First-principles data

r2SCAN+rVV10 run on RbBiSnSe3 (R3m, No. 160) finished: decomposition energy (negative if stable) = 30 meV/atom
DFT (r2SCAN) run on Rh3PdAl3 (R-3) finished: decomposition energy (negative if stable) = 46 meV/atom, electronic density of states at the Fermi level N(E_F) = 0.22 per eV per atom
DFT-PBE run on ZrNiGe (P6_3mc, No. 186) finished: decomposition energy (negative if stable) = 33 meV/atom
DFT (r2SCAN) run on Tl4BaSBr4 (I4/mmm, No. 139) finished: decomposition energy (negative if stable) = 42 meV/atom